self-trapped holes (a peroxide at charge +2) in amorphous In-Ga-Zn oxide (In:Ga:Zn = 2:1:1), Fermi level at the conduction band minimum, against the perfect film
functional: DD-PBE0
remark: a learned potential made the glass; not checked against measurements, and a related check on crystals missed
standard deviation over sites at the top of the valence band of the formation energy (charge +2): 0.32 eV

self-trapped holes (a peroxide at charge +2) in amorphous In-Ga-Zn oxide (In:Ga:Zn = 1:1:4), Fermi level at the conduction band minimum, against the perfect film
functional: HISS
remark: a learned potential made the glass; not checked against measurements, and a related check on crystals missed
standard deviation over sites at the top of the valence band of the formation energy (charge +2): 0.59 eV